Calculated properties

## Ga2PSb (P-4m2)
hybrid DFT (HSE06) results
computed minimum direct band gap: 0.883 eV